First-principles data

Crystal; Space group; Theory; Modulus of rigidity (G) [GPa]; Young's modulus [GPa]
ZrAuGa; No. 216; r2SCAN; 54; 143
HgNi8O9; No. 166; r²SCAN+U; 41; 115